With DFT-LDA, we obtain for PbMg7S6Se2 (P3m1) a CBM effective mass of 1.23 m_e.